Calculated properties

HSE06 predicts that the lithium sodium bismuth selenide LiNaBi2Se4 (space group P2/m) has a theoretical smallest direct gap of 1.741 eV.
HSE06 gives TiSnO4 (space group P212121) a theoretical smallest direct gap of 4.417 eV.
HSE06 predicts that the sodium lithium lutetium phosphide NaLi2LuP2 (space group P-3m1) has a theoretical smallest direct gap of 2.249 eV and a hole effective mass (harmonic mean over directions) of 0.309 m_0.
r2SCAN+SOC gives LaClAt2 (space group R3m) a theoretical smallest direct gap of 1.852 eV.
HSE03 predicts that Li4Sr4As3P (space group Pm) (at 1 GPa) has a theoretical smallest direct gap of 1.548 eV.
HSE06 gives Si (space group C2/m) a theoretical smallest direct gap of 1.082 eV. Experimentally, Si (phase not stated) has a smallest direct gap of 3.4 eV (4.2 K, at Γ point).
GGA-PBEsol gives the cesium yttrium scandium selenide Cs2YScSe4 (space group P-3m1) a theoretical smallest direct gap of 2.069 eV.
HSE06 gives the tin silicide Sn3Si7 (space group Cm) a theoretical smallest direct gap of 1.048 eV.